compound; space group; theory; mean interband ε2 from 800 to 2500 nm
La₂Rh₃AgSb₄; P4̄m2; r2SCAN meta-GGA; 25